First-principles data

GGA-PBEsol predicts that tetragonal Cu8Si (space group I4/mmm) has a lowest optical phonon frequency at Γ (imaginary shown as negative) of 134.3 1/cm.
GGA-PBEsol predicts that orthorhombic V2Ru2Ga (space group Cmcm) has a lowest optical phonon frequency at Γ (imaginary shown as negative) of 86.92 1/cm.
GGA-PBEsol predicts that tetragonal LaIrSbO (space group P4/nmm) has a lowest optical phonon frequency at Γ (imaginary shown as negative) of 63.28 1/cm.
GGA-PBEsol gives tetragonal Zr4RuRh (space group P4/mmm) a lowest optical phonon frequency at Γ (imaginary shown as negative) of 71.43 1/cm.
EAM (force field) predicts that rhombohedral PtPd2Ni4 (space group R3m) has a lowest optical phonon frequency at Γ (imaginary shown as negative) of 40.13 1/cm.
GGA-PBEsol gives tetragonal CaNiCN (space group P4/nmm) a lowest optical phonon frequency at Γ (imaginary shown as negative) of 148.9 1/cm.
PET-OMat-S (machine-learned potential) predicts that monoclinic CuCdGaS3 (space group Cm) has a lowest optical phonon frequency at Γ (imaginary shown as negative) of 56.23 1/cm.
GGA-PBEsol gives hexagonal TaZn3 (space group P63/mmc) a lowest optical phonon frequency at Γ (imaginary shown as negative) of 66.28 1/cm.
SevenNet-0 (machine-learned potential) predicts that Pb4O2SBr2 (space group C2/m) has a lowest optical phonon frequency at Γ (imaginary shown as negative) of 39.14 1/cm.
GGA-PBEsol predicts that triclinic Ta8Nb5 (space group P-1) has a lowest optical phonon frequency at Γ (imaginary shown as negative) of 72.68 1/cm.
PET-MAD-S 1.6 (machine-learned potential) gives FrScSe2 (space group P63/mmc) a lowest optical phonon frequency at Γ (imaginary shown as negative) of 30.70 1/cm.
rVV10 predicts that monoclinic RhPoBr (space group C2/m) has a lowest optical phonon frequency at Γ (imaginary shown as negative) of 59.82 1/cm.